Formula, Space group, System, Functional, Remark, Result
In4TeSe2S, P2/m, -, rev-vdW-DF2, doubtful: the gap is so narrow that the bands may be inverted, harmonic mean of the directional hole effective masses 0.089 m₀
ordered Hf₀.₄Zr₀.₆S₀.₂Se₁.₈, Cm, -, r²SCAN+D3(BJ), -, harmonic mean of the directional hole effective masses 0.567 m₀; mixing energy relative to Hf₅SSe₉ and Zr₅SSe₉ in the Cm structure 0.118 meV atom⁻¹
CsK4H5, C2/m, -, GAM, -, harmonic mean of the directional hole effective masses 1.712 m₀
BiIr₄Sb₃Se₄, R3, -, BLYP, -, harmonic mean of the directional hole effective masses 0.408 m₀
CdHgV2O6, P1, -, LDA, doubtful, harmonic mean of the directional hole effective masses 0.512 m₀
ordered SnS₁.₅Se₀.₅, P1̄, "2D form, 2L", r²SCAN+D3(BJ), doubtful, harmonic mean of the directional hole effective masses 0.495 m₀
cubic spinel Zn₂GeO₄, Fd3̄m, -, HSE06, -, harmonic mean of the directional hole effective masses 1.168 m₀
ordered Hf₁.₇₅Ti₁.₂₅N₄, Pm, -, PBEsol, -, harmonic mean of the directional hole effective masses 0.806 m₀; maximum zone-centre phonon frequency ω_max of the modelled cell 800.7 1/cm
Sr2Pb4I11Br, Pm, -, HSE06, -, harmonic mean of the directional hole effective masses 0.939 m₀
Pb₇MgSe₇S, Cm, -, r2SCAN, -, harmonic mean of the directional hole effective masses 0.250 m₀; mixing energy relative to MgPb₇Se₈ and MgPb₇S₈ in the C2/m structure 2.838 meV atom⁻¹
ordered In₀.₂Ga₀.₂Al₀.₆P, R3m, -, r2SCAN, -, harmonic mean of the directional hole effective masses 0.361 m₀
CuScBaSe₃, P2₁/m, -, r²SCAN+D3(BJ)+SOC, -, harmonic mean of the directional hole effective masses 0.704 m₀
Pb₃Te₂Br₂, P1̄, -, optPBE-vdW, doubtful, harmonic mean of the directional hole effective masses 0.430 m₀
HfSSe, C2/c, "sheet, 1 layer", rMS-RPBEl, -, harmonic mean of the directional hole effective masses 0.230 m₀
K₂HOCl, P2₁/m, -, PBEsol, doubtful, harmonic mean of the directional hole effective masses 3.030 m₀
MgGeN₂, P2₁/c, -, r2SCAN, -, harmonic mean of the directional hole effective masses 1.032 m₀
IrPTe, P2₁/c, -, vdW-DF-C09, -, harmonic mean of the directional hole effective masses 0.354 m₀
Cu₂Ag₃LiP₂S₈, C2, -, r2SCAN, doubtful, harmonic mean of the directional hole effective masses 1.250 m₀
RhSrO₆At, P312, -, SCAN+rVV10, doubtful, harmonic mean of the directional hole effective masses 1.595 m₀
LiCN₄H₂O, P1̄, "2D form, 1 ML", rVV10, doubtful, harmonic mean of the directional hole effective masses 6.990 m₀
ordered Cd₀.₈Zn₀.₂S₀.₂Te₀.₈, R3m, -, PBEsol, -, harmonic mean of the directional hole effective masses 0.140 m₀
Fr4TlBr5, I4, -, r2SCAN, doubtful, harmonic mean of the directional hole effective masses 3.075 m₀
ordered Cd₀.₇₅Zn₀.₂₅S₀.₂₅Te₀.₇₅, R3m, -, optPBE-vdW, doubtful: the gap is so narrow that the bands may be inverted, harmonic mean of the directional hole effective masses 0.126 m₀
ordered Mg₀.₅Cd₀.₂₅Hg₀.₂₅Se, I4̄, -, HLE17, -, harmonic mean of the directional hole effective masses 0.495 m₀
SrLi₂Se₂, P3̄m1, -, LDA, -, harmonic mean of the directional hole effective masses 0.504 m₀
KPb2C2O6F, P63/mmc, -, LDA, -, harmonic mean of the directional hole effective masses 0.775 m₀
ordered HgAl₀.₅Ga₁.₅Se₂, Cm, -, AK13, -, harmonic mean of the directional hole effective masses 1.593 m₀
TaYN₂O, Ima2, -, PBEsol, -, harmonic mean of the directional hole effective masses 1.584 m₀
Cs₂Se₃, Cmc2₁, -, mBJ, -, harmonic mean of the directional hole effective masses 3.625 m₀
BeCs₄P₂, R3̄m, -, vdW-DF3-opt1, -, harmonic mean of the directional hole effective masses 1.060 m₀
GaCd₂AgSe₄, I4̄2m, -, PBEsol, -, harmonic mean of the directional hole effective masses 0.121 m₀; Hill shear modulus 16.95 GPa; isotropic Young's modulus in the Voigt–Reuss–Hill (VRH) scheme 46.17 GPa; elastic modulus C11 70.47 GPa; elastic modulus C12 49.52 GPa
VZnAgO₄, I4̄, -, PBEsol+U, doubtful, harmonic mean of the directional hole effective masses 6.223 m₀